Calculated properties

| Crystal | System | Functional | Remark | Defect-induced initial-state O 1s core-level shift for one atom 2.7 Å from the defect center [eV] | Defect-induced initial-state Al 2p core-level shift for one atom 2.8 Å from the defect center [eV] | Initial-state O 1s BE shift due to the defect for the atom with the 3rd highest of 3 distinct values 3.1 Å from its center [eV] | Defect-induced O 1s XPS binding energy shift in the initial-state approximation for an atom located 3.1 Å from the center of the defect, ranked 2nd of the 3 types there in descending order of value [eV] | Defect-induced initial-state O 1s binding-energy shift for one atom 3.1 Å from the defect center (highest value among 3 site types at that distance) [eV] | Defect-induced initial-state O 1s core-level shift for one atom 3.2 Å from the defect center [eV] |
|---|---|---|---|---|---|---|---|---|---|
| non-crystalline Al<sub>2</sub>O<sub>3</sub> on (001)-oriented In<sub>2</sub>O<sub>3</sub> in the bixbyite structure | O vacancy (charge 0; 0.1 Å into the amorphous Al2O3 from the interface; nearest its centre are In at 1.7 Å, Al at 1.9 Å and O at 2.0 Å) in a stack | PBEsol on HSE06 geometries | atoms' shifts narrowly missed their lab check; one small model of the interface; includes a wider rearrangement of the stack | 0.27 | -0.67 | -0.50 | -0.33 | 0.03 | 0.12 |